CsRbCaCl4(100) surface (I4mm, tetragonal), 13.3 Å film / DFT (r2SCAN) / nearest-neighbor distance averaged over all atoms: 2.879 Å / extent of the slab's atomic coordinates along the surface normal: 11.17 Å / shortest nearest-neighbor distance: 2.655 Å